First-principles data

Task: estimate the r2SCAN+rVV10 result for the reaction Ga(CH3)3(g) → Ga(CH3)2* + CH3* (dissociative adsorption) at the two atoms of one dimer (bare As and bare As) on AlAs (001) (clean, c(4x4) beta reconstruction) (the dimer is the middle one of its block, 1.28 nm² cell).
Answer: d(Ga–As) at the TS (bond formed) 4.12 Å, d(C–As) at the TS (bond formed) 2.27 Å, R(Ga-C) in the transition-state geometry, bond broken 2.40 Å and lower bound on the imaginary vibrational wavenumber of the transition state 220 cm⁻¹